- ordered In0.75Ga0.25P0.5Sb0.5 (Pmm2): GGA-PBEsol formation enthalpy -0.11 eV atom⁻¹
- Bi3CaSr (C2/c): rev-vdW-DF2 (remark: doubtful: it includes the strain energy of another functional's geometry) formation enthalpy -0.64 eV atom⁻¹
- Sr2GeO4 (I4/mmm): GGA-PBEsol formation enthalpy -2.54 eV atom⁻¹
- SrPdAlSi2 (I-4m2): GGA-PBEsol formation enthalpy -0.65 eV atom⁻¹
- ordered AlP0.25As0.5Sb0.25 (P-42m): PET-OMAD-S (machine-learned potential) formation enthalpy -0.35 eV atom⁻¹
- TiP2O6F2 (P-3): SevenNet-l3i5+D3(BJ) (machine-learned potential) formation enthalpy -2.60 eV atom⁻¹
- SrAg2SiSSe3 (P1): MACE-MPA-0 (machine-learned potential) formation enthalpy -0.77 eV atom⁻¹
- IrMoSi (Imma): MACE-MPA-0 (machine-learned potential) formation enthalpy -0.26 eV atom⁻¹